DFT results

Within r2SCAN meta-GGA, Zr2Mo3Al in P63/mmc is found to have a density of 7.69 g/cm³, an energy above competing phases of -10 meV/atom, a cohesive energy of 5.58 eV/atom and a states at Fermi level of 0.79 per eV per atom. Hf2(BO4)(PO4) in I-4m2 was studied in r2SCAN meta-GGA, where its density equals 7.29 g/cm³, its energy above competing phases equals 39 meV/atom and its cohesive energy equals 6.89 eV/atom. ScTi2Ru3 in P4/mmm was studied in DFT (PBEsol), where its density equals 8.36 g/cm³, its energy above competing phases equals -5 meV/atom and its states at Fermi level equals 0.32 per eV per atom. Within r2SCAN+rVV10, GeOsSe in Pmn2_1 is found to have a density of 10.92 g/cm³, an energy above competing phases of 1 meV/atom and a cohesive energy of 5.30 eV/atom. W4Al3B4 in Immm was studied in DFT (PBEsol), where its density equals 11.52 g/cm³, its energy above competing phases equals 19 meV/atom and its states at Fermi level equals 0.24 per eV per atom. SiTe2 in I4_1/acd was studied in r2SCAN meta-GGA, where its density equals 4.34 g/cm³, its energy above competing phases equals 13 meV/atom and its cohesive energy equals 3.16 eV/atom. In the lab, SiTe2 (CdI2 type, P-3m1) shows a density of 4.39 g/cm³ (pycnometry). YMg3Rh in P21/m was studied in r2SCAN meta-GGA, where its density equals 4.03 g/cm³, its energy above competing phases equals 20 meV/atom, its cohesive energy equals 3.32 eV/atom and its states at Fermi level equals 0.43 per eV per atom. Within r2SCAN+rVV10, RbAg2I3 in Pmn21 is found to have a density of 4.85 g/cm³, an energy above competing phases of 63 meV/atom and a cohesive energy of 2.62 eV/atom. Within r2SCAN meta-GGA, calcite CaCO3 in R-3c is found to have a density of 2.71 g/cm³, an energy above competing phases of -223 meV/atom and a cohesive energy of 6.08 eV/atom. In the lab, it shows a density of 2.72 g/cm³ (calcite) and a cohesive energy of 2849.3 kJ/mol (298.15 K, enthalpy of atomisation at 298 K). Na4Cu2TiGeO8 in P-1 was studied in r2SCAN+U, where its density equals 4.65 g/cm³ and its energy above competing phases equals 53 meV/atom. Within r2SCAN meta-GGA, ScMgRuSb in F-43m is found to have a density of 6.94 g/cm³, an energy above competing phases of 245 meV/atom and a cohesive energy of 4.03 eV/atom. Within r2SCAN meta-GGA, CaNiC in P4_2/mmc is found to have a density of 3.89 g/cm³, an energy above competing phases of 192 meV/atom and a cohesive energy of 4.83 eV/atom. Within r2SCAN meta-GGA, RaIn4Se7 in P3_1 is found to have a density of 5.35 g/cm³, an energy above competing phases of 28 meV/atom and a cohesive energy of 3.38 eV/atom. Within r2SCAN meta-GGA, PbCu3Ti2O7 in P6_3/mcm is found to have a density of 6.39 g/cm³, an energy above competing phases of 179 meV/atom, a cohesive energy of 5.17 eV/atom and a states at Fermi level of 0.23 per eV per atom. Within r2SCAN+U, Cs5NiO2(O2)2 in P-1 is found to have a density of 4.55 g/cm³ and an energy above competing phases of 17 meV/atom. Within r2SCAN+rVV10, HgTe2 in P3221 is found to have a density of 7.84 g/cm³, an energy above competing phases of 33 meV/atom and a cohesive energy of 1.99 eV/atom. BeZn8As6 in P2_1 was studied in r2SCAN meta-GGA, where its density equals 5.80 g/cm³, its energy above competing phases equals 24 meV/atom and its cohesive energy equals 2.38 eV/atom. VO2F in Pmm2 was studied in r2SCAN+U, where its density equals 2.93 g/cm³ and its energy above competing phases equals 61 meV/atom. anti-Ruddlesden-Popper Na4OI2 was studied in r2SCAN+rVV10, where its density equals 3.58 g/cm³, its energy above competing phases equals -6 meV/atom and its cohesive energy equals 2.93 eV/atom. Within r2SCAN+rVV10, K4Ba3Bi7O21 in R3 is found to have a density of 7.34 g/cm³, an energy above competing phases of -6 meV/atom, a cohesive energy of 4.20 eV/atom and a states at Fermi level of 0.06 per eV per atom. Within r2SCAN meta-GGA, YTh3C2As2 in R-3m is found to have a density of 8.86 g/cm³, an energy above competing phases of 16 meV/atom and a states at Fermi level of 0.20 per eV per atom. Within DFT (PBEsol), LiCa3La3Mg6Au8Te6 in P4/nmm is found to have a density of 7.87 g/cm³, an energy above competing phases of 37 meV/atom and a states at Fermi level of 0.29 per eV per atom. Rh6Sn5Bi in P-6 was studied in r2SCAN meta-GGA, where its density equals 9.91 g/cm³, its energy above competing phases equals 41 meV/atom, its cohesive energy equals 4.67 eV/atom and its states at Fermi level equals 0.31 per eV per atom. Within r2SCAN meta-GGA, CaZnSbH in R-3m is found to have a density of 4.41 g/cm³ and a cohesive energy of 2.65 eV/atom.